- CH3I–NiSi(010) adsorption system (nickel/silicon surface termination, Miller indices in the b < a < c setting): rev-vdW-DF2 d_min(I–Ni), adsorbate I to surface Ni 2.64 Å, C–H bond distance in the adsorbate 1.09 Å, C–I bond distance in the adsorbate 2.19 Å